Calculated properties

We ran DFT-HSE06 on MgO16W4Zn3 (#5) and found that its mixing energy relative to ZnWO4 and MgWO4 in the P2/c structure is -0.202 meV per atom. We ran DFT-r2SCAN on MgO8W2Zn (#3) and found that its mixing energy relative to ZnWO4 and MgWO4 in the P2/c structure is -0.429 meV per atom.